Calculated properties

formula	symmetry	case	theory	work function [eV]
K2V2S5	C2/c	(010) surface	r2SCAN+rVV10	4.60